At the GGA-PBEsol level, Fe3Al2Si [P63/mmc, hexagonal] shows a volume per atom of 12.0 A^3/atom. According to GGA-PBEsol, Ti2FeIr2PdGa2 [P-4m2] has a volume per atom of 13.7 A^3/atom.